DFT results

According to HSE06 hybrid DFT, Y$_{3}$Sc$_{2}$Ga$_{3}$O$_{12}$ (Ia$\bar{3}$d, No. 230) has a mean atomic volume of 12.1 Å^3/atom.